First-principles data

N on Si's site near the interface of pseudomorphic Si0.75Ge0.25 on Si(001), 0.3 Å into the Si from interface 1, at a site bonded to 4 Si | TASK (remark: one site in one model; the same calculation in HSE06 missed its lab check) | effective correlation energy U_eff at charge state 0 0.66 eV
O at an interstitial site in amorphous In-Ga-Zn oxide (In:Ga:Zn = 1:1:2 at. ratio), at a site where it rests at charge 0 as a peroxide ion, with O bonded to Zn at 1.97 Å, In at 2.17 Å, and O bonded to Zn at 2.06 Å, Zn at 2.06 Å, Zn at 2.41 Å | HISS (remark: a learned potential made the glass; not checked against measurements, and a related check on crystals missed; a single hole may be bound too weakly; one site in one model) | defect correlation energy U_eff -1.28 eV
interstitial H near the interface of HfSiO4 on Si(001), 3.7 Å into the Si from interface 1, the upper (001) face of Si against HfSiO4, bonded to 2 Si at charge +1, bonded to 1 Si at charge -1 | TASK (remark: one site in one model; its depth differs with its charge; the same calculation in HSE06 missed its lab check) | effective correlation energy U_eff at charge state 0 -0.73 eV
vacant N site near the boundary between HfO2 and GaN(0001), in GaN, 1.5 Å from interface 1 (GaN (0001), Ga face, against HfO2), 4 Ga neighbours | HISS (remark: one site in one model; the defect moves or rebonds away from this site; includes a wider rearrangement of the stack; the same calculation in HSE06 missed its lab check) | effective correlation energy U_eff at charge state +1 3.50 eV | effective correlation energy U_eff at charge state 0 -2.16 eV
N_O near the SiO2/Si3N4 interface, 2-coordinated site (all Si) in amorphous SiO2, 0.3 Å away from interface 2 | HSE06 (remark: one site in one model; this method missed its lab check) | effective correlation energy U_eff at charge state 0 1.57 eV
N_O near the a-SiO2/a-InGaZnO4 interface, distance to interface 1 = 2.5 Å, in a-InGaZnO4, nearest neighbors 1 × Ga, 1 × In, 1 × Zn | HSE06 (remark: one site in one model; a nearby site is lower; a lower state of another sort isn't counted; includes a wider rearrangement of the stack; not converged with the cell's size; an unsure charge correction; this method missed its lab check) | effective correlation energy U_eff at charge state +3 -0.57 eV
O vacancy near the interface of amorphous Al2O3 on the (001) surface of bixbyite In2O3, 2.5 Å into bixbyite In2O3 from interface 2, site bonded to 4 In | TASK (remark: one site in one model; the same calculation in HSE06 missed its lab check) | effective correlation energy U_eff at charge state +1 0.08 eV
interstitial O near the a-Al2O3/a-SiO2 interface, inside the amorphous Al2O3 film, 2.0 Å off interface 1, +1 state bonded to 1 aluminum and 1 oxygen, -2 state bonded to 3 aluminum | HSE06 (remark: one site in one model; includes a wider rearrangement of the stack; not converged with the cell's size; its depth differs with its charge; this method missed its lab check) | effective correlation energy U_eff at charge state 0 0.96 eV | effective correlation energy U_eff at charge state -1 -0.17 eV
interstitial O near the SiO2/Si0.75Ge0.25(001) interface, with Si0.75Ge0.25 strained to match Si, 0.1 Å into the Si0.75Ge0.25 from interface 1, 2 Si neighbours at charge 0, 2 Si at charge -2 | HSE06 (remark: one site in one model; its rebonding leaves an atom further out short of a bond; this method missed its lab check) | effective correlation energy U_eff at charge state -1 -2.70 eV
interstitial H near the interface of amorphous HfO2 on amorphous Al2O3, 1.9 Å into the amorphous Al2O3 from interface 1, bonded to 1 O at charge +1, bonded to 2 Al at charge -1 | r²SCAN (remark: one site in one model; the H stays a proton, with its electrons on the stack's own atoms; not converged with the cell's size; the same calculation in HSE06 missed its lab check) | effective correlation energy U_eff at charge state 0 -2.99 eV
C replacing Si near the SiO2/4H-SiC interfaces on both polar faces (model 3), 0.8 Å into 4H-SiC from interface 1, the Si face (0001) against SiO2, site bonded to 3 C + 1 O | TASK (remark: one site in one model; the same calculation in HSE06 missed its lab check) | effective correlation energy U_eff at charge state 0 1.77 eV | effective correlation energy U_eff at charge state -1 1.20 eV
an interstitial O2 molecule in amorphous Ga-Zn oxide (Ga:Zn = 2:1), at a site beside a void where it rests at charge 0 as a triplet O2 molecule, with O bonded to no metal, and O bonded to no metal | HISS (remark: a learned potential made the glass; not checked against measurements, and a related check on crystals missed; one site in one model) | defect correlation energy U_eff -0.18 eV
a Ga vacancy near the interface of Al2O3 on As-terminated In0.5Ga0.5As(001), 2.4 Å into the In0.5Ga0.5As from interface 2, the lower As-terminated (001) face of In0.5Ga0.5As against Al2O3, at a site bonded to 4 As | HISS (remark: one site in one model; the defect moves or rebonds away from this site; not converged with the cell's size; the same calculation in HSE06 missed its lab check) | effective correlation energy U_eff at charge state +2 -1.19 eV | effective correlation energy U_eff at charge state +1 1.76 eV | effective correlation energy U_eff at charge state 0 -0.55 eV | effective correlation energy U_eff at charge state -1 0.73 eV | effective correlation energy U_eff at charge state -2 -0.50 eV
oxygen vacancy near the interface between amorphous Al2O3 and SnO(001), 3-coordinated site (all Al) in amorphous Al2O3, 4.9 Å away from interface 2 | TASK (remark: one site in one model; a lower structure may be missing; the same calculation in HSE06 missed its lab check) | effective correlation energy U_eff at charge state +1 -0.58 eV
interstitial H near the a-HfO2/a-SiO2 interface, within amorphous HfO2, 4.0 Å off interface 1, attached to 1 O in charge state q = +2, to 3 Hf in charge state q = -1 | TASK (remark: one site in one model; the H stays a proton, with its electrons on the stack's own atoms; not converged with the cell's size; the same calculation in HSE06 missed its lab check) | effective correlation energy U_eff at charge state +1 5.92 eV
an In vacancy near the interface of Al2O3 on In-terminated InP(001), 0.2 Å into the InP from interface 1, the upper cation-terminated (001) face of InP against Al2O3, at a site bonded to 3 O + 2 P | HSE06 (remark: one site in one model; the defect moves or rebonds away from this site; includes a wider rearrangement of the stack; this method missed its lab check) | effective correlation energy U_eff at charge state +2 -1.65 eV | effective correlation energy U_eff at charge state +1 3.24 eV